Simulation summary

Compound, Case, Functional, Remark, BE(Co 2p3/2) relative to the Fermi edge with single-line experimental calibration [eV]
clean Co(0001) surface, "surface Co atom (bonded to 9 Co, and to W of the adsorbate; 0.2 Å below the adsorbate-free surface's top heavy atom) beside intact adsorbed WF6, 1.19 nm⁻² coverage", RPBE ΔSCF on r2SCAN+rVV10 geometries, "its lab check passed, but had no case like this; partly dissociated, with a bond stretched by over 18%; its calibration, in a metal, may not carry over; about the mean of a spin-split line", 778.34